CrSi2-type TaGe2(0001), 13.5 Å thick layer; PBEsol; WF: 4.43 eV
TiVSi4(010) [Amm2], 3.5 Å thick layer; PBE; DOS near EF (about ±0.2 eV): 1.216 states/eV per atom
VMoNi4(110) [C2/m], 7.4 Å thick layer; PET-OMat-S (machine-learned potential); surface energy: 2.87 J/m^2
Y2ScAlN4 [R3m], C substituting for N (next to 3 Al and 3 Y), 1 in 16; PBEsol; lattice parameter a: 3.268 Å; lattice parameter c: 31.40 Å; average nearest-neighbor distance at the 6-coordinate dopant site: 2.310 Å; change in average atomic volume: 0.817 %
KAgNa2Ti2O6 [C2]; SevenNet-0 (machine-learned potential); highest Gamma-point phonon wavenumber of the calculated cell: 731.3 cm-1
spinel ZnIn2O4 [Fd-3m], V_Zn[0], 28-site supercell; PBE; cell spin magnetic moment: 2 μ_B; largest atomic spin magnetic moment: 0.390 μ_B
ordered PbTe0.5Se0.5 [P4/mmm]; r2SCAN; V/N: 32.3 A^3/atom
BGaAlSb3 [P3m1]; PBEsol; V/N: 25.2 A^3/atom
Ca3SiO [Imma], V_Si[0], vs. pure elements, 30 atoms/cell; MACE-MPA-0 (machine-learned potential); defect formation energy: 3.06 eV
W4MoN5 [P-6m2], neutral Mo vacancy, 40-atom cell, from the pure elements; PET-OMAD-S (machine-learned potential); defect formation energy: -1.40 eV
Sc3NSe3 [P-62m]; PBE+D3(BJ); DOS near EF (about ±0.4 eV): 0.090 states/eV per atom
CaGa2C2 [P2/m], (110) surface, 10.2 Å film; PBEsol; WF: 3.20 eV
SrCaSn2O6 [Fm-3m]; rigid-ion Morse (force field) (remark: doubtful: the cell and its end members may not have kept one structure); ΔH_mix relative to CaSnO3 (Pm-3m) and SrSnO3 (Pm-3m): 2.544 meV per atom
Lu3In2N5 [C2/m], V_N[0] (site 3 of 3), 30-site supercell; LDA; theoretical occupied-unoccupied gap: 0.000 eV
TiNiSi2 [P4/mmm], Si_Ti[0], 32-site supercell; LDA; DOS near EF (about ±0.4 eV): 0.495 states/eV per atom
GePbCSn [R3m]; PBEsol; formation energy: 0.81 eV/atom